DFT results

Within rSCAN, RbO (Immm) is found to have a theoretical band gap E$_g$ of 2.3 eV. Within MS-PBEl, HfTeSe (C2/m) ((100)-plane biaxial strain: +0.75%) (remark: doubtful: the gap is so narrow that the bands may be crossed or inverted) is found to have a theoretical band gap E$_g$ of 0.0 eV. SnZnCs$_2$ (Cmcm) was studied in DFT-HSE06, where its theoretical band gap E$_g$ equals 1.0 eV. Within DFT-HSE06, CdMnSr$_2$O$_2$Se$_2$ (Cm) (with the lattice vectors of Sr$_2$MnZnO$_2$Se$_2$) is found to have a theoretical band gap E$_g$ of 2.7 eV. Within DFT-PBEsol, ordered Al$_2$CS$_{0.5}$Se$_{0.5}$ (I$\bar{4}$) is found to have a theoretical band gap E$_g$ of 1.4 eV. NiGeSb (R$\bar{3}$m) (with the lattice vectors of NiSnSb) was studied in DFT-HSE06, where its theoretical band gap E$_g$ equals 0.0 eV. Within B3PW91, ordered CsK$_{0.25}$Rb$_{0.75}$Te (P$\bar{4}$3m) is found to have a theoretical band gap E$_g$ of 3.1 eV. Experiment gives ZnO (P63mc) a band gap of 3.37 eV (wurtzite). Within DFT-HSE06, wurtzite ZnO (P63mc) is found to have a theoretical band gap E$_g$ of 2.5 eV. Within DFT-HSE06, AgZn$_5$Au$_2$La$_4$ (Fmm2) is found to have a theoretical band gap E$_g$ of 0.0 eV. Within DFT-HSE06, CuMo$_2$B$_2$ (Immm) is found to have a theoretical band gap E$_g$ of 0.0 eV. MgSbS$_2$Br (C2/m) was studied in DFT-HSE06, where its theoretical band gap E$_g$ equals 2.6 eV. Within DFT-r2SCAN, B$_2$PAs (P$\bar{4}$m2) (-2.4% [100] uniaxial strain) is found to have a theoretical band gap E$_g$ of 1.0 eV. AlBNSb (Pmm2) was studied in DFT-HSE06, where its theoretical band gap E$_g$ equals 0.0 eV. Within DFT-HSE06, TiZnAg$_2$S$_2$Te$_2$ (Fmm2) is found to have a theoretical band gap E$_g$ of 0.6 eV. Within MN12-SX, HgCd$_2$S$_2$Se (Imm2) is found to have a theoretical band gap E$_g$ of 1.1 eV. PbSrNa$_2$Cl$_6$ (R3) (applied [11$\bar{2}$0]–[1$\bar{1}$00] shear of +2.25%) was studied in DD-RSH-CAM+SOC, where its theoretical band gap E$_g$ equals 6.4 eV. Within WC, chalcopyrite CuBSe$_2$ is found to have a theoretical band gap E$_g$ of 1.4 eV. In2AlAs2Sb (I-4m2) (at 1.5 GPa) was studied in r2SCAN+D3(BJ), where its theoretical band gap E$_g$ equals 0.7 eV. Within DFT-HSE06, titanium orthosilicate (Cmmm) (applied [010]–[001] shear of +3%) is found to have a theoretical band gap E$_g$ of 2.7 eV. Within r2SCAN+rVV10+SOC, InAu$_3$ (Pmm2) (with the lattice vectors of Au$_3$Ag) is found to have a theoretical band gap E$_g$ of 0.0 eV. Bi$_2$MgTe$_4$ (R$\bar{3}$m) (applied [0001]–[1$\bar{1}$00] shear of +3.6%) was studied in HSE06+D3(BJ), where its theoretical band gap E$_g$ equals 0.9 eV. Within r2SCAN0, BiSb$_3$Se$_4$Te$_2$ (Cm) is found to have a theoretical band gap E$_g$ of 1.1 eV. Experiment gives unstrained FeCo (phase not stated) a band gap of 0 eV (metallic, no gap). B2 FeCo (-3% biaxial (111) strain at constant perpendicular cell length) was studied in PBEsol+DMFT, where its theoretical band gap E$_g$ equals 0.0 eV. PtK$_2$S$_2$ (Immm) was studied in M06, where its theoretical band gap E$_g$ equals 3.5 eV.